DFT results

| Formula | System | Method | Remark | Result |
|---|---|---|---|---|
| reaction Co(Me-amd)2* → Co(Me-amd)* + Me-amd* on Si-terminated CoSi2(111) precovered with 8.1 Cl per nm² | 1.49 nm² cell, Me-amd: N,N'-dimethylacetamidinate | harmonic transition-state theory on optB88-vdW//rev-vdW-DF2 | the same calculation in rev-vdW-DF2 missed its lab check on clean surfaces' barriers; the surface itself rearranges; includes a transfer of charge that depends on the cell, and is probably overstated; the layer rearranges into a higher form than its reference, and a lower one may exist; only an estimate, as no saddle converged; may be too fast, as any rise to the separated fragments isn't counted | log10(kf/s⁻¹) at 200 °C -21.7; log10(kf/s⁻¹) at 300 °C -16.1; log10(kf/s⁻¹) at 400 °C -12.2 |
| the reaction Cu(P(CH3)3)(acac)* → Cu(CH3C(O)CHC(CH2)O)(P(CH3)3)* + H* on Al-terminated θ-CuAl2(001) precovered with 16.4 H per nm² | 1.83 nm² cell, acac: acetylacetonate | harmonic transition-state theory on RPBE//rev-vdW-DF2 | the surface itself rearranges; a bond is so stretched that an adsorbate may be little more than its pieces; the layer rearranges into a higher form than its reference, and a lower one may exist; an adsorbed state may be short-lived; it may split as it lands; may include a further rebuilding of the surface; a lower path, on which other bonds change too, may exist; may be too fast, as any rise to the separated fragments isn't counted; the reactant is unbound in this method, so this means little | log10(kf/s⁻¹) at 200 °C -6.8; log10(kf/s⁻¹) at 300 °C -3.3; log10(kf/s⁻¹) at 400 °C -0.8 |
| dissociation of adsorbed HCHO into HCO* and H* on Ru(0001) bearing 1.3 1,5-cyclooctadiene per nm² | 1.59 nm² cell, cod: 1,5-cyclooctadiene | harmonic transition-state theory on RPBE//rev-vdW-DF2 | - | log10(kf/s⁻¹) at 200 °C 12.4; log10(kf/s⁻¹) at 300 °C 12.6; log10(kf/s⁻¹) at 400 °C 12.7; log10 of the site-normalized backward rate constant in s⁻¹ at unit coverages, 300 °C 8.2 |
| elementary step RuH₂(PF₃)₄* → RuH₂(PF₃)₃* + PF₃* over the Al termination of RuAl(100) covered by an additional 14.9 Al atoms per nm² | 1.61 nm² cell | harmonic transition-state theory on optB88-vdW//rev-vdW-DF2 | the same calculation in rev-vdW-DF2 missed its lab check on clean surfaces' barriers; the layer is metastable; may be too fast, as any rise to the separated fragments isn't counted | log10(kf/s⁻¹) at 200 °C 7.4; log10(kf/s⁻¹) at 300 °C 8.5; log10(kf/s⁻¹) at 400 °C 9.3; base-10 logarithm of the reactive sticking coefficient at 300 °C -2.4 |
| bond scission in Mo(C₆H₆)₂* to give Mo(C₆H₆)* and C₆H₆* on Mo(321) with a pre-existing CO adlayer of density 6.6 nm⁻² | 1.67 nm² cell | harmonic transition-state theory on RPBE//rev-vdW-DF2 | a bond is so stretched that an adsorbate may be little more than its pieces; the saddle has no imaginary mode on a rigid slab; a lower path may have been missed; may be too fast, as any rise to the separated fragments isn't counted; the reactant is unbound in this method, so this means little | log10(kf/s⁻¹) at 200 °C 4.5; log10(kf/s⁻¹) at 300 °C 6.0; log10(kf/s⁻¹) at 400 °C 7.0 |
| reaction Al(dmap)I* → AlI* + dmap* on Al-terminated Ni2Al3(10-11) | dmap: 1-dimethylamino-2-propoxide | harmonic transition-state theory on optB88-vdW//rev-vdW-DF2 | the same calculation in rev-vdW-DF2 missed its lab check on barriers; DFT didn't follow the whole path | log10(kf/s⁻¹) at 200 °C 3.7; log10(kf/s⁻¹) at 300 °C 5.3; log10(kf/s⁻¹) at 400 °C 6.5; log10 of the site-normalized backward rate constant in s⁻¹ at unit coverages, 300 °C 5.8 |
| reaction SiH₃Cl* → SiH₂Cl* + H* on Si-terminated tetragonal MoSi₂(112) precovered with 2.4 (CH₃)₃CN per nm² | 1.65 nm² cell | harmonic transition-state theory on r²SCAN+rVV10//rev-vdW-DF2 | the same calculation in rev-vdW-DF2 missed its lab check on clean surfaces' barriers | log10(kf/s⁻¹) at 200 °C 5.4; log10(kf/s⁻¹) at 300 °C 6.3; log10(kf/s⁻¹) at 400 °C 6.9; log10 of the site-normalized backward rate constant in s⁻¹ at unit coverages, 300 °C -1.1; log10 of the reactive sticking coefficient at 300 °C, neglecting site blocking by the layer -6.1 |
| reaction Ni(Me-amd)* → Ni(CH3NC(CH3)NCH2)* + H* on Ni/Si-terminated NiSi(010) (axes b < a < c) | Me-amd: N,N'-dimethylacetamidinate | harmonic transition-state theory on optB88-vdW//rev-vdW-DF2 | the same calculation in rev-vdW-DF2 missed its lab check on barriers | log10(kf/s⁻¹) at 200 °C 0.9; log10(kf/s⁻¹) at 300 °C 3.0; log10(kf/s⁻¹) at 400 °C 4.4; log10 of the site-normalized backward rate constant in s⁻¹ at unit coverages, 300 °C -3.0 |
| reaction Hf(N(CH3)2)2(NH3)* → Hf(HN(CH3)2)(N(CH3)2)(NH2)* on Hf/N-terminated HfN(100) | - | harmonic transition-state theory on rev-vdW-DF2 | this method missed its lab check on barriers; further bonds break past the saddle | log10(kf/s⁻¹) at 200 °C 3.1; log10(kf/s⁻¹) at 300 °C 4.8; log10(kf/s⁻¹) at 400 °C 5.9; lg(k_rev/s⁻¹) at 300 °C 4.9 |
| the reaction Ir(C2H4)2(Cp)* → Ir(cyclo[CCHCHCHCH])(C2H4)2* + H* on Ir(211) | - | harmonic transition-state theory on rev-vdW-DF2 | this method missed its lab check on barriers; an adsorbate's ring lies on the surface, and has nearly left its metal; the barrier may be far too high, as the path may not begin at the reactant's lowest pose; it probably has a faster way to split | log10(kf/s⁻¹) at 200 °C 0.7; log10(kf/s⁻¹) at 300 °C 2.6; log10(kf/s⁻¹) at 400 °C 3.9; log10 of the site-normalized backward rate constant in s⁻¹ at unit coverages, 300 °C -4.8 |
| reaction Sc(MeCp)3* → Sc(MeCp)2* + (MeCp)* on Al/Sc-terminated Al3Sc(111) precovered with 3.4 C2H5 per nm² | 2.03 nm² cell | harmonic transition-state theory on optB88-vdW//rev-vdW-DF2 | the same calculation in rev-vdW-DF2 missed its lab check on clean surfaces' barriers; the surface itself rearranges; the layer rearranges into a higher form than its reference, and a lower one may exist; the barrier may be too high, as the path starts above the reactants' lowest state; only an estimate, as no saddle converged; may be too fast, as any rise to the separated fragments isn't counted | log10(kf/s⁻¹) at 200 °C -2.3; log10(kf/s⁻¹) at 300 °C 0.3; log10(kf/s⁻¹) at 400 °C 2.1 |
| reaction Al(C2H5)2(Cp)* → Al(C₂H₅)₂* + (Cp)* on Al/Ir-terminated IrAl(110) | - | harmonic transition-state theory on optB88-vdW//rev-vdW-DF2 | the same calculation in rev-vdW-DF2 missed its lab check on barriers; an adsorbate's ring lies on the surface, and has nearly left its metal | log10(kf/s⁻¹) at 200 °C 8.7; log10(kf/s⁻¹) at 300 °C 9.9; log10(kf/s⁻¹) at 400 °C 10.7 |
| N₂H₄(a) → NH₂NH(a) + H(a) on the Rh(111) surface with a preadsorbed fluorine density of 11.9 atoms/nm² | 1.01 nm² cell | harmonic transition-state theory on optB88-vdW//rev-vdW-DF2 | the same calculation in rev-vdW-DF2 missed its lab check on clean surfaces' barriers; a lower path, on which other bonds change too, may exist | log10(kf/s⁻¹) at 200 °C -10.6; log10(kf/s⁻¹) at 300 °C -6.3; log10(kf/s⁻¹) at 400 °C -3.3; log10 of the site-normalized backward rate constant in s⁻¹ at unit coverages, 300 °C 2.3 |
| F atom transfer from adsorbed SiFI₂ to the Si-terminated Mo₅Si₃(110) surface, leaving SiI₂* | - | harmonic transition-state theory on optB88-vdW//rev-vdW-DF2 | the same calculation in rev-vdW-DF2 missed its lab check on barriers | log10(kf/s⁻¹) at 200 °C 4.9; log10(kf/s⁻¹) at 300 °C 6.2; log10(kf/s⁻¹) at 400 °C 7.2; log10 of the site-normalized backward rate constant in s⁻¹ at unit coverages, 300 °C 5.9 |
| NO* dissociation into N* and O* on the Si-terminated HfSi (210) slab, axes labelled so that b < c < a | - | harmonic transition-state theory on r²SCAN+rVV10//rev-vdW-DF2 | the same calculation in rev-vdW-DF2 missed its lab check on barriers | log10(kf/s⁻¹) at 200 °C 6.8; log10(kf/s⁻¹) at 300 °C 8.0; log10(kf/s⁻¹) at 400 °C 8.8; log10 of the site-normalized backward rate constant in s⁻¹ at unit coverages, 300 °C -21.1 |
| reaction Al(C₂H₅)₃Cl* + Cu* → Al(C₂H₅)₂Cl* + Cu(C₂H₅)* on Al/Cu-terminated η2-CuAl(001) (axes b < c < a) | - | harmonic transition-state theory on RPBE//rev-vdW-DF2 | the saddle is only one stage's, and another may be higher; DFT didn't follow the whole path | log10 of the forward rate constant in site⁻¹ s⁻¹ at 200 °C and unit coverages 7.5; log10 of the forward rate constant in site⁻¹ s⁻¹ at 300 °C and unit coverages 8.5; log10 of the forward rate constant in site⁻¹ s⁻¹ at 400 °C and unit coverages 9.2; log10 of the site-normalized backward rate constant in s⁻¹ at unit coverages, 300 °C 2.3 |
| the reaction SiBr2CH3* → SiBrCH3* + Br* on Si/Ti-terminated C54-TiSi2(131) (axes a < b < c) | - | harmonic transition-state theory on optB88-vdW//rev-vdW-DF2 | the same calculation in rev-vdW-DF2 missed its lab check on barriers | log10(kf/s⁻¹) at 200 °C 12.5; log10(kf/s⁻¹) at 300 °C 12.5; log10(kf/s⁻¹) at 400 °C 12.5; log10 of the site-normalized backward rate constant in s⁻¹ at unit coverages, 300 °C 9.0 |
| surface reaction CCHCHO_ads → CHCHC_ads + O_ads on single-crystal Pt(111) | - | harmonic transition-state theory on rev-vdW-DF2 | this method missed its lab check on barriers | log10(kf/s⁻¹) at 200 °C -8.0; log10(kf/s⁻¹) at 300 °C -4.3; log10(kf/s⁻¹) at 400 °C -1.8; log10 of the site-normalized backward rate constant in s⁻¹ at unit coverages, 300 °C 3.1 |
| reaction HCl* → Cl* + H* on Si-terminated PtSi(011) (axes b < a < c) precovered with 6.3 Cl per nm² | 1.58 nm² cell | harmonic transition-state theory on r²SCAN+rVV10//rev-vdW-DF2 | the same calculation in rev-vdW-DF2 missed its lab check on clean surfaces' barriers; the surface itself rearranges | log10(kf/s⁻¹) at 200 °C 4.5; log10(kf/s⁻¹) at 300 °C 5.6; log10(kf/s⁻¹) at 400 °C 6.4; log10 of the reactive sticking coefficient at 300 °C, neglecting site blocking by the layer -7.0 |
| TaBr₅(ads) → TaBr₄(ads) + Br(ads) on Al₃Ta(110) (Al termination, H precoverage 17.2 nm⁻²) | 1.4 nm² cell | harmonic transition-state theory on r²SCAN+rVV10//rev-vdW-DF2 | the same calculation in rev-vdW-DF2 missed its lab check on clean surfaces' barriers; the surface itself rearranges; the layer rearranges into a higher form than its reference, and a lower one may exist; it may split as it lands; the saddle has no imaginary mode on a rigid slab; the search may have missed a lower arrangement of the layer; may include a further rebuilding of the surface; the saddle is mainly another motion than the bond's breaking; may be too fast, as any rise to the separated fragments isn't counted | log10(kf/s⁻¹) at 200 °C 10.7; log10(kf/s⁻¹) at 300 °C 11.0; log10(kf/s⁻¹) at 400 °C 11.2 |
| reaction Al(dmap)Cl* → Al(dmap)* + Cl* on Al-terminated NiAl(100) | dmap: 1-dimethylamino-2-propoxide | harmonic transition-state theory on r²SCAN+rVV10//rev-vdW-DF2 | the same calculation in rev-vdW-DF2 missed its lab check on barriers | log10(kf/s⁻¹) at 200 °C 11.3; log10(kf/s⁻¹) at 300 °C 11.5; log10(kf/s⁻¹) at 400 °C 11.7; log10 of the site-normalized backward rate constant in s⁻¹ at unit coverages, 300 °C 9.4 |
| dissociation of adsorbed SiF₂ into adsorbed SiF and adsorbed F on the Si-terminated (021) surface of ZrSi₂ (c < a < b setting) | - | harmonic transition-state theory on RPBE//rev-vdW-DF2 | the barrier may be too low, as DFT didn't follow the whole path | log10(kf/s⁻¹) at 200 °C 4.9; log10(kf/s⁻¹) at 300 °C 6.3; log10(kf/s⁻¹) at 400 °C 7.2; log10 of the site-normalized backward rate constant in s⁻¹ at unit coverages, 300 °C 5.0; base-10 logarithm of the reactive sticking coefficient at 300 °C 0.0 |
| reaction HCl* + O* → OH* + Cl* on Mo/N-terminated β-Mo2N(001) | - | harmonic transition-state theory on r²SCAN+rVV10//rev-vdW-DF2 | the same calculation in rev-vdW-DF2 missed its lab check on barriers; no saddle, as the path falls straight to the products | log10 of the forward rate constant in site⁻¹ s⁻¹ at 200 °C and unit coverages 11.1; log10 of the forward rate constant in site⁻¹ s⁻¹ at 300 °C and unit coverages 11.2; log10 of the forward rate constant in site⁻¹ s⁻¹ at 400 °C and unit coverages 11.2; log10 of the site-normalized backward rate constant in s⁻¹ at unit coverages, 300 °C -2.4 |
| the reaction Ta(N(CH3)2)5* → Ta(N(CH3)2)4* + N(CH3)2* on N-terminated ε-TaN(10-11) | - | harmonic transition-state theory on optB88-vdW//rev-vdW-DF2 | the same calculation in rev-vdW-DF2 missed its lab check on barriers | log10(kf/s⁻¹) at 200 °C 11.7; log10(kf/s⁻¹) at 300 °C 12.0; log10(kf/s⁻¹) at 400 °C 12.2; log10 of the site-normalized backward rate constant in s⁻¹ at unit coverages, 300 °C -11.1 |